Simulation summary

formula & space group & system & method & remark & result & observed \\
\hline
HfZrPtTe₄S₂ & No. 8 & - & BLYP & doubtful: it includes the strain energy of another functional's geometry & heat of formation -0.7 eV/atom & - \\
Sc2Hf2O7 & C2/m & - & DFT (PBEsol) & - & directionally averaged hole effective mass (harmonic mean) 1.899 m_0 & - \\
ZrPdAg & No. 107 & - & PET-OMAD-S (machine-learned potential) & - & C44 58.89 GPa; Voigt-Reuss-Hill Poisson ratio ν_VRH 0.351 & - \\
YHfPt₄Ge₂ & No. 187 & - & DFT (PBEsol) & - & heat of formation -0.9 eV/atom & - \\
ordered VI₁.₂₅Br₀.₇₅ & No. 8 & - & DFT (LDA) & not the ground state; doubtful: it includes the strain energy of another functional's geometry & ΔH_mix relative to VI₂ (P3̄m1) and VBr₂ (P3̄m1) 14.22 meV per atom & - \\
TiTa₂N & No. 129 & - & DFT (PBEsol) & - & heat of formation -0.9 eV/atom & - \\
Cs₂ZnCl₄ & No. 139 & - & hybrid DFT (HSE06) & without LO-TO splitting & highest optical phonon frequency at Γ 231 cm^-1 & - \\
Cd₂ZnSeTe₂ & No. 119 & +3.6% shear strain between [001] and [100] & hybrid DFT (HSE06) & - & mean NN distance 2.670 Å; shortest Te–X distance (X in the first shell) 2.659 Å; longest Te bond length in the first coordination shell 2.829 Å & - \\
Hf₂ZnN & No. 12 & - & HSE12s & - & calculated band gap 0.0 eV & - \\
ordered Cd₀.₂₅Mg₀.₇₅O & No. 65 & - & BEEF-vdW & - & Debye temperature from elastic constants 630.6 K & - \\
BaPtAlSn₂ & No. 44 & on the lattice of BaPtInSn2 & DFT (r2SCAN) & - & mean NN distance 2.857 Å; average Al-site bond length (2 nearest neighbors) 2.663 Å & - \\
In₄Al₂NSb₂As₃ & No. 6 & - & r2SCAN+D4 & doubtful: it includes the strain energy of another functional's geometry & heat of formation -0.2 eV/atom & - \\
TiAuZnAl & No. 47 & - & DFT (PBEsol) & - & cell volume per atom 15 Å³/atom & - \\
A-type Y2O3 & P-3m1 & +2.25% uniaxial strain along [1-100], other dimensions held & DFT (r2SCAN) & - & mean NN distance 2.288 Å; shortest Y–X distance (X in the first shell) 2.217 Å; longest Y bond length in the first coordination shell 2.623 Å & - \\
Ga₃AlN₃As & No. 6 & +2.4% biaxial strain in the (001) plane, other dimensions held & DFT (r2SCAN) & - & calculated band gap 0.0 eV & - \\
LiPtGa & No. 194 & on the lattice of ZrPtGa & DFT (PBEsol) & - & N(E) within ~0.2 eV of E_F 0.347 states/eV per atom & - \\
K2Mg2PSb & P4mm & - & PET-OMat-S (machine-learned potential) & - & heat of formation -0.6 eV/atom & - \\
ordered PbS₀.₂₅Se₀.₅Te₀.₂₅ & No. 10 & - & vdW-DF-cx & - & calculated E_g^dir 0.201 eV & - \\
chalcopyrite CuGaSe₂ & No. 122 & - & hybrid DFT (HSE06) & - & calculated band gap 1.4 eV & band gap = 1.67 eV (chalcopyrite) \\
La2CuZn & R3m & - & rev-vdW-DF2 & - & N(E) within ~0.2 eV of E_F 1.084 states/eV per atom; average Fermi velocity 2.824 10⁵ m/s & - \\
AuInPd₂ & No. 25 & - & DFT (PBEsol) & without LO-TO splitting & highest optical phonon frequency at Γ 185 cm^-1 & - \\
ScTiB4 & P6/mmm & 1 + 1 superlattice & DFT (r2SCAN) & - & ρ_ph(300 K) in the ab plane 6.745 μΩ-cm; electron-phonon coupling parameter 0.252; electronic mean free path at room temperature 17.30 nm & - \\
ordered Sr₀.₅Ca₀.₅LaPt₄ & No. 12 & - & SevenNet-0 (machine-learned potential) & doubtful: it relaxed to a cell whose proportions differ from the given one's by over 8% & heat of formation -0.8 eV/atom & - \\
YCo₂Ge₂ & No. 139 & +1.5% biaxial strain in the (001) plane & BEEF-vdW & - & cell volume per atom 16 Å³/atom & - \\
ScPd₅As & No. 123 & - & AM05 & - & heat of formation -0.7 eV/atom & - \\
GaAl2N3 & P3m1 & -2% biaxial strain in the (0001) plane & DFT (PBEsol) & without LO-TO splitting & highest optical phonon frequency at Γ 795 cm^-1 & - \\
VPt₂S₅Se & No. 156 & - & r2SCAN+D3(BJ) & - & lowest q = 0 optical phonon frequency ν_opt (minus sign if imaginary) -58.99 cm^-1 & - \\
MoAs & No. 187 & -2% uniaxial strain along [0001] & DFT (PBEsol) & - & N(E) within ~0.2 eV of E_F 0.484 states/eV per atom; average Fermi velocity 5.177 10⁵ m/s; free-carrier plasma energy averaged over all directions 4.954 eV; ħω_p,ab 4.740 eV; unscreened plasma frequency along c 5.355 eV; direction-averaged resistivity scaling figure of merit (ρ_0λ) 11.99 10⁻¹⁶ Ω m² & - \\
ordered AlSb₀.₆₂₅As₀.₃₇₅ & No. 146 & - & r2SCAN+D4 & - & calculated band gap 0.3 eV & - \\
W₂Al₃ & No. 83 & - & hybrid DFT (HSE06) & - & lowest q = 0 optical phonon frequency ν_opt (minus sign if imaginary) 107.4 cm^-1 & - \\
Zr₂IrCo₃ & No. 166 & - & PET-OMat-S (machine-learned potential) & - & cell volume per atom 15 Å³/atom & - \\
V₃W₅ & No. 229 & - & DFT (PBEsol) & without LO-TO splitting & highest optical phonon frequency at Γ 303 cm^-1 & - \\